Computed values

HSE06 on r²SCAN geometries gives an O atom (neighbours In at 2.08 Å (which has 5 O), In at 2.17 Å (5 O), In at 2.19 Å (5 O), Zn at 2.25 Å (5 O); 2.54 Å from the defect) at an O vacancy (charge +1; the missing O was bonded to 3 In and 1 Ga; nearest metals In at 2.1 Å, In at 2.3 Å, Ga at 2.3 Å, In at 2.5 Å and Ga at 3.4 Å) in InGaZnO4 in the amorphous phase (remark: not checked against measurements; a learned potential made the glass; it may ionize in a larger cell; this form is never the stable one in HSE06) a ¹⁷O isotropic hfcc of -84.8 MHz, a principal value of A(¹⁷O) with the smallest magnitude of -78.7 MHz, an intermediate-magnitude ¹⁷O A-tensor principal component of -80.3 MHz and a ¹⁷O hyperfine tensor eigenvalue of greatest magnitude of -95.3 MHz. r²SCAN ΔSCF on r²SCAN+rVV10 geometries gives a C atom (in a molecule with no bond to the surface; bonded to 2 H and 2 C) of intact adsorbed (2,4-dimethylpentadienyl)(ethylcyclopentadienyl)ruthenium on hydroxylated α-cristobalite SiO2(101) (single silanols, 4.9 OH/nm²) (0.61 nm⁻² coverage) (remark: its lab check passed, but had no case like this) a C 1s binding energy (referenced to the vacuum level of the adsorbate-free surface, calibrated to one measured line) of 290.55 eV. r²SCAN+rVV10//rev-vdW-DF2 gives SiH4 adsorbed on O-precovered Ru(0001) with 11.8 O atoms per nm² (surface cell area 1.02 nm²) (remark: the same calculation in rev-vdW-DF2 missed its lab check on clean surfaces; it may split as it lands) an adsorption energy E_ads (negative = bound) of -0.27 eV. r²SCAN with HSE06 band edges gives Sb on Ga's site in CuAu-ordered GaAlAs2 [P-4m2] (an ordered alloy) (remark: such peaks were too low in GaN) a vertical emission energy for radiative electron capture by the +2 state of 0.92 eV. rev-vdW-DF2 predicts that the transition state for diffusion of H into the Al/Rh-terminated RhAl(110) surface (1.3 H atoms/nm², between its most stable site on the surface and that up to 2.15 Å deep) has a signed vertical distance of H above the clean slab's top atoms of -0.24 Å, a H–Rh NN distance of 1.68 Å, a H–Al NN distance of 1.82 Å and a q_Bader(H) of -0.56 e. harmonic transition-state theory on r²SCAN+rVV10//rev-vdW-DF2 predicts that SiHOC(CH3)(CHC(CH3)(O))(ads) → SiOC(CH3)(CHC(CH3)(O))(ads) + H(ads) on Mo(321) (remark: the same calculation in rev-vdW-DF2 missed its lab check on barriers) has a log₁₀ of the forward rate constant k_f (s⁻¹) at 200 °C of 13.0, a log₁₀ of the forward rate constant k_f (s⁻¹) at 300 °C of 13.1, a log₁₀ of the forward rate constant k_f (s⁻¹) at 400 °C of 13.1 and a log10 k_b (s⁻¹ per site, unit coverages) at 300 °C of 7.9. r2SCAN gives A15 IrMo3 (after r2SCAN structural relaxation) (remark: the lattice has imaginary phonons at 295 K in one or more functionals) a Fermi velocity averaged over the Fermi surface of 3.67 ×10⁵ m/s. ωB97M-V without VV10//ωB97X-D3(BJ) predicts that gaseous Si(OMe)3 (name: trimethoxosilicon) has a permanent dipole moment (PDM) of 0.43 D. r²SCAN+rVV10 gives B-substituted Al0.67Sc0.33N in the layered hexagonal phase, kept flat, with B at 8.33% cation-site occupancy (zero stress, one Al28Sc16B4N48 special quasirandom structure (SQS)) a mean q_B(Al) of 2.51 e, a mean q_B(Sc) of 1.88 e, a mean q_B(B) of 2.24 e and a mean q_B(N) of -2.27 e. a collision-limit estimate on r²SCAN-D4//PBE0-D3(BJ) with Lindemann falloff predicts that the gas-phase reaction RhF5 → RhF4 + F (remark: not checked against measurements) has an upper bound on the rate constant as log10(k/s⁻¹), 300 °C, 100 Pa N2 of -1.3. optB88-vdW//r²SCAN+rVV10 predicts that the reaction benzotriazole → C6H4N3* + H* (by N-H scission) on amorphous Al2O3 with 7.2 OH/nm² (1.11 nm² supercell) (remark: not checked against measurements; one patch of a glass that a learned potential made; other bonds change too; the slab has a lower form) has an energy change of reaction from isolated reactants to adsorbed products of -0.97 eV. ωB97M-V//ωB97X-D3(BJ) predicts that the gas-phase dissociation InCl3(PH3)⁺ (in loosely held pieces) → InCl2(PH3) + Cl⁺ (remark: not checked against measurements; DFT may falsely share the charge between the ion's pieces) has a fragmentation energy at 0 K of 7.25 eV. r2SCAN gives an O atom (bonded to 2 Ga and 1 Zn; 2.63 Å from the defect) at an O vacancy (charge +2; the missing O was bonded to 2 In, 1 Ga and 1 Zn; nearest metals In at 2.1 Å, Ga at 2.2 Å, Zn at 2.5 Å, Zn at 3.6 Å and In at 3.6 Å) in amorphous oxide with a metal composition of In:Ga:Zn = 1:3:2 (remark: not checked against measurements; a learned potential made the glass; without the cell's charged background, about 0.2 eV higher per unit of positive charge; with the core hole its sign may differ) an O 1s binding energy shift in the initial-state approximation, relative to the O mean in the pristine film of 0.10 eV and an initial-state oxygen 1s core-electron binding energy minus that of the same atom without the defect of 0.42 eV. LAK on r²SCAN geometries gives an O atom (bonded to 1 In and 3 Zn; 3.34 Å from the defect) at an O vacancy (charge +2; the missing O was bonded to 1 In, 1 Ga and 1 Zn; nearest metals Zn at 2.3 Å, Ga at 2.7 Å, In at 3.0 Å, In at 3.1 Å and Ga at 3.4 Å) in amorphous oxide with a metal composition of In:Ga:Zn = 2:1:2 (remark: such values missed their lab check; a learned potential made the glass) a nuclear quadrupole coupling constant C_Q of ¹⁷O of -2.49 MHz. r²SCAN+rVV10 predicts that a free-standing (101) film of 12 cation layers cut from polar orthorhombic (Pca21) ZrO2 (polar axis c, with 3 H2O taken up on each face and 1 × (H⁺ taken off on the positive face and H⁺ added on the negative face) per 37 Å² cell) (remark: not checked against measurements; sensitive to the arrangement of H; the k-mesh can miss a band edge) has a χ (bulk CBM, P⁺ surface) of 1.14 eV and a χ (bulk CBM, P⁻ surface) of 1.00 eV. HSE06 (partly with r²SCAN force constants) + T-matrix and Boltzmann transport predicts that Cu on Al's site in AlSb [F-43m] (charge -2, no free-carrier scattering, 1e20 defects/cm³) (remark: the same calculation in r2SCAN missed its lab check on dopants that give free carriers; the defect's scattering is probably a little low) has an average inverse relaxation time for phonon-defect scattering at 0.5 THz of 0.025 ns⁻¹, an average inverse relaxation time for phonon-defect scattering at 1 THz of 0.66 ns⁻¹, an average inverse relaxation time for phonon-defect scattering at 1.5 THz of 17 ns⁻¹, an average inverse relaxation time for phonon-defect scattering at 2 THz of 53 ns⁻¹ and an average inverse relaxation time for phonon-defect scattering at 3 THz of 40 ns⁻¹. rev-vdW-DF2 predicts that an ordered monolayer of the thiol C2H6S (R-SH → RS* + ½ H2, R = ethyl) on bare Ta(110) substrate (3.72 molecules/nm², 2 per cell) (remark: this kind of calculation missed its lab check; such changes were mostly too negative) has a work function shift ΔΦ on coating of -2.12 eV. r²SCAN+rVV10 gives an S atom (bonded to 3 Rh of the surface) of reacted H2S (split into S (on Rh) and 2 × H (on Rh)) on bare Rh(111) (coverage 1.01 per nm²) (remark: other products may be lower) a shortest S–Rh bond length to the surface of 2.22 Å, a distance from S to the farthest surface Rh atom bonded to it of 2.24 Å and a z − z(top heavy atom of the adsorbate-free surface) of 1.7 Å. scalar-relativistic MP2 predicts that an isolated neutral C–P atom pair (lowest electronic state found, head-on collision, vs. center-of-mass energy) (remark: not checked against measurements) has a minimum internuclear distance at a collision energy of 1 eV of 1.205 Å, a minimum internuclear distance at a collision energy of 3 eV of 1.167 Å, a minimum internuclear distance at a collision energy of 10 eV of 1.077 Å, a minimum internuclear distance at a collision energy of 30 eV of 0.931 Å, a minimum internuclear distance at a collision energy of 100 eV of 0.692 Å and a minimum internuclear distance at a collision energy of 300 eV of 0.4738 Å. r²SCAN with HSE06 band edges predicts that a strontium-on-yttrium substitution (Sr_Y) in bixbyite Y2O3 (8a site, CN = 6 (O), d_avg = 2.28 Å) (remark: a further charge may be stable; this method missed its lab check) has a most positive stable charge of 0.00 e and a minimum stable charge q_min of -1 e. r2SCAN predicts that a chlorine interstitial (Cl_i) in W5Si3 [I4/mcm] (remark: not checked against measurements; a host atom left its site as it relaxed) has a defect formation energy relative to the lowest-energy Cl site at the W-rich limit where a native defect becomes spontaneous of 3.47 eV, a defect formation energy relative to the lowest-energy Cl site at the Si-rich limit where a native defect becomes spontaneous of 4.05 eV and a ΔE_f relative to the most stable Cl site (midpoint chemical potentials) of 3.69 eV. RPBE//r²SCAN+rVV10 predicts that a neutral Sb atom on Si's site in clean Si(001)-2×1 with −1.5% in-plane biaxial strain (2.29 nm² surface cell) (remark: r2SCAN+rVV10 missed its lab check; may include the trapping of the dopant's carrier) has a segregation energy to the 6th atomic layer from the 9th (negative = energetically favored) of -0.12 eV. r2SCAN gives a vacancy of O in rutile SnO2 [P42/mnm] (charge +2, atom: Sn with 5 O at 1.97 to 2.05 Å, 2.3 Å from the defect) a ground-state partial charge on tin from Bader analysis of 2.48 e and a change in Sn Bader charge relative to the perfect crystal of -0.10 e. r2SCAN predicts that an In atom (bonded to 5 O; 3.96 Å from the defect) at an O vacancy (charge +2; the missing O was bonded to 2 In and 1 Ga; nearest metals In at 2.2 Å, Ga at 2.3 Å, In at 2.6 Å, In at 3.0 Å and Ga at 3.4 Å) in amorphous oxide with a metal composition of In:Ga:Zn = 3:2:1 (remark: such values missed their lab check, which had only other elements; a learned potential made the glass) has a ¹¹⁵In quadrupolar coupling constant C_Q of 231 MHz and an electric field gradient asymmetry parameter of 0.49. rev-vdW-DF2 predicts that solid CH3NOSi (SMILES O=C=N[SiH3]) (crystalline molecular solid, Pnma symmetry, primitive-cell Z = 4) has an average Si–N bond length of 1.742 Å, a min. intermol. Si-N dist. of 3.21 Å, a min. intermol. Si-C dist. of 3.51 Å and a min. intermol. Si-O dist. of 3.25 Å. LAK on r²SCAN geometries predicts that an In atom (neighbours O at 2.06, 2.11, 2.20 and 2.21 Å; nearest metal Zn at 3.02 Å; 1.96 Å from the defect) with the most spin in its sphere at an O vacancy (charge +1; the missing O was bonded to 1 In, 1 Ga and 2 Zn; nearest metals Ga at 1.9 Å, In at 2.0 Å, Zn at 2.0 Å, Zn at 2.8 Å and Zn at 2.9 Å) in amorphous oxide with a metal composition of In:Ga:Zn = 5:1:6 (remark: a learned potential made the glass; it may ionize in a larger cell; this form is never the stable one in HSE06) has a s-orbital spin population in the atom's PAW sphere of 0.080 electrons, an α minus β p-electron population in the atom's PAW sphere of 0.087 electrons and a local d spin magnetization in the PAW sphere of 0.006 electrons. r²SCAN on HSE06 geometries gives a calcium-on-indium substitution (Ca_In) in bixbyite In2O3 (charge +1, spin 1, on the In site with 6 O at a mean 2.18 Å, about Ci symmetry, nucleus: In with 5 O at 2.08 to 2.21 Å, 2.55 Å from the atom with the most spin, mean of 2 alike) (remark: a lower, rearranged state exists) a ¹¹⁵In nuclear quadrupole coupling constant of 101 MHz and a Voronoi atomic spin population ρ of -0.006 electrons. RPBE predicts that a 4-atom In cluster on Cu(100) (lowest form found, unreacted with the surface) (remark: the same calculation in r2SCAN+rVV10 missed its lab check) has a per-atom dissociation energy of the supported cluster into isolated adatoms of -0.01 eV, a ΔE for detaching one adatom to infinite separation on the surface of -0.01 eV, an E_b = (E_slab + n E_atom − E_cluster/slab)/n of 2.28 eV and a fragmentation energy, N → 2 + 2 atoms, both fragments adsorbed of -0.03 eV. PBEsol predicts that oxygen-deficient Y-doped rutile TiO2 (2 Ti-site Y and 1 O vacancy in 8 f.u.) (lowest-energy configuration found, (110) film epitaxially strained to IrO2, space group Cm, axes of the ideal rutile cell with a ≤ b) (remark: the same calculation in r2SCAN+rVV10 missed its lab check; the rutile cell is partly reconstructed; functionals disagree on how polar it is; for one orientation of the dopants; the cell is polar, so this may be a frozen ferroelectric's response; r2SCAN+rVV10 missed a lab check of how strain shifts anatase's soft mode; undoped rutile TiO2 comes out much too soft) has a frequency of the soft mode polarized along a of 133 1/cm, a soft-mode frequency ω_s in the b direction of 125 1/cm, a soft-mode frequency ω_s in the c direction of 53 1/cm, a ratio of the soft-mode dielectric strength to the ionic permittivity along a of 0.20, a relative contribution of the soft mode to the lattice dielectric constant along b of 0.11 and a soft-mode share of the c-axis lattice permittivity of 0.63. LC-ωPBE-D3(BJ)/SMD//B3LYP-D4 gives Si-O cleavage in SiF3-OPO(OH)2 (cluster model of PSG, etchant: HF, solvent: water) (3 additional explicit water molecules, 1 M etchant, associative mechanism) (remark: this method missed its lab check) a relative free energy ΔG of the adduct INT3 at 25 °C with the separated reactants as reference of -25.1 kJ mol⁻¹, a ΔG(TS4) vs. separated reactants (Si-O breaks, H transfer, 25 °C) of -26.4 kJ mol⁻¹ and a ΔG_PC relative to isolated reactants (T = 25 °C) of -31.8 kJ mol⁻¹. ωB97X-D3(BJ) gives gaseous CF2ClI⁻ (doublet, anion of: chlorodifluoroiodomethane) a ZPVE of 0.270 eV, an ω_min (harmonic) of 69 1/cm and a highest vibrational frequency in the harmonic approximation of 1088 1/cm. r²SCAN+rVV10 gives a surface N atom (bonded to H and Si, and to Hf of the adsorbate; accepting an H bond from N; 0.1 Å above the adsorbate-free surface's top heavy atom) beside the adsorbed product of the step N-H* + Hf(NEtMe)4 → N-Hf(NEtMe)3* + HNEtMe on (0001) face of beta-Si3N4 bearing 6.0 NH2 and 6.0 NH species per square nanometre (0.67 nm⁻² coverage) (remark: the product may have lower forms) a length of the N–H bond of 1.01 Å, a length of the N–Si bond of 1.71 Å, a r(N_surf–Hf_ads) of 2.11 Å and a H-to-acceptor distance in the hydrogen bond received from nitrogen of 2.22 Å.